Calculated properties

| Crystal | Symmetry | Functional | Remark | Enthalpy of formation [eV atom⁻¹] | experimental value |
|---|---|---|---|---|---|
| YSc5N6 | #10 | PBEsol | - | -2.03 | - |
| MoPdTe4 | #10 | PET-OMat-S (machine-learned potential) | doubtful: it includes the strain energy of another functional's geometry | -0.14 | - |
| CoRuSi4 | #166 | revTPSS | doubtful: it includes the strain energy of another functional's geometry | -0.41 | - |
| PdTaGe | #189 | PBEsol | doubtful: it includes the strain energy of another functional's geometry | -0.33 | - |
| L12 InPt3 | #221 | PET-OMat-S (machine-learned potential) | - | -0.37 | - |
| MoCrO6 | #38 | revTPSS | doubtful: it includes the strain energy of another functional's geometry | -1.48 | - |
| ordered W0.5Mo0.5O3 | #191 | PBEsol | doubtful: it includes the strain energy of another functional's geometry | -2.07 | - |
| MoTaC2 | #123 | PBE | - | -0.27 | - |
| Sn2W2S5Te3 | #156 | r2SCAN+D3(BJ) | - | -0.31 | - |
| Rb5PI2 | #123 | PBE | doubtful: it includes the strain energy of another functional's geometry | -0.72 | - |
| ReMo2WS8 | #44 | PBE+D3(BJ) | - | -0.84 | - |
| Pd4S | P-421c | PBEsol | - | -0.23 | formation enthalpy -0.143 eV/atom (298 K) |